First-principles data

Task: estimate the DFT-PBEsol result for the band of the antisymmetric Si-O stretch of O bonded to two Si (the higher in wavenumber of 2 such; one mode per cell) on trimethylsilylated α-cristobalite SiO₂(101) (2.4 OSiMe3/nm², 2.4 OH/nm²) (cell area 1.6 nm²) (remark: not checked against measurements; one of several forms of this termination; rough, from few k-points).
Answer: infrared band strength per cell, summed over the two in-plane axes 90 km/mol

Q: What does DFT-PBEsol give for the band of the rock of CH3 bonded to Si (the highest in wavenumber of 3 such; 3 modes per cell) at the reacting site after the step SiMe3(NMe2) → SiMe3* + NMe2* on p(2×2) asymmetric-dimer phase of bare Si(100) (cell area 1.2 nm²) (remark: not checked against measurements; the product may have lower forms)?
A: The integrated IR absorption intensity per cell, polarised along the surface normal is 54 km/mol.